Calculated properties

Q: What does DFT-PBEsol give for the Ruddlesden-Popper phase Sr4Ti3O10 ((001) film at +0.5% biaxial strain, space group Cmc21, the ideal Ruddlesden-Popper cell's axes a ≤ b, single domain at 0 K and fixed strain) (remark: the same calculation in r2SCAN+rVV10 missed its lab check; functionals disagree on whether it's polar; the cell is polar, so this may be a frozen ferroelectric's response; its symmetry isn't settled)?
A: The lowest principal static permittivity is 37.6, the middle principal static permittivity is 510 and the highest principal static permittivity is 1040.